Calculated properties

Crystal & Space group & Case & Method & Remark & Result \\
\hline
zirconium zinc nitride Zr3Zn3N & Fd-3m & Cd_Zr, 1-in-12 replacement & PBEsol & - & substitutional energy 2.22 eV \\
titanium vanadium silicide Ti2VSi6 & C222 & neutral Vac_Ti, pure-element reservoirs, 36-atom supercell & r2SCAN+D3(BJ) & doubtful: it includes the strain energy of another functional's geometry & formation energy E_f 4.38 eV \\